Computed values

| Formula | Space group | Case | Method | Remark | Surface energy per unit area [J/m²] |
|---|---|---|---|---|---|
| WRuNi2 | I-4m2 | (100) surface, 3.7 Å film | r2SCAN | - | 3.00 |
| Fe3V2Si (10-10) surface | P63/mmc, hexagonal | 8.0 Å film | PBEsol | doubtful | 3.14 |
| Mn3CrV4 (110) surface | P4/mmm, tetragonal | 10.1 Å film | HSE06 | doubtful: it includes the strain energy of another functional's geometry | 3.71 |
| Ni6Nb2Ta5 (10-11) surface | R-3m, rhombohedral | 8.3 Å film | HSE06 | doubtful: it includes the strain energy of another functional's geometry | 2.85 |
| AuCsC2 (110) surface | P4/mmm, tetragonal | 10.0 Å film | optB88-vdW | doubtful: it includes the strain energy of another functional's geometry | 0.23 |
| Al2Ga2Mg (100) surface | I4/mmm, tetragonal | 4.1 Å film | PBEsol | - | 0.88 |
| TiSrN2 (100) surface | P4/nmm, tetragonal | 9.6 Å film | vdW-DF3-opt2 | doubtful: it includes the strain energy of another functional's geometry | 1.46 |
| LiBaBi | P63/mmc | (11-20) surface, 5.0 Å film | PBEsol | - | 0.56 |